Computed values

crystal & symmetry & case & theory & remark & on-site force constant (stiffest axis, with all other atoms held) [eV/Å²] & on-site force constant (middle axis, with all other atoms held) [eV/Å²] & on-site force constant (softest axis, with all other atoms held) [eV/Å²] \\
\hline
beta-silicon nitride & - & complex of hafnium at the silicon position and phosphorus at the silicon position, charge -1, C1 but nearly Cs symmetry, atom: the defect's P, with 3 N and 2 Si as neighbours & r2SCAN & the structure may be metastable in r2SCAN & 46.5 & 32.8 & 20.7 \\
alpha-quartz SiO2 & P3221 & B on Si's site next to P on Si's site, charge 0, C1 symmetry, atom: the defect's P, with 4 O as neighbours & r2SCAN & - & 90.0 & 52.8 & 52.0 \\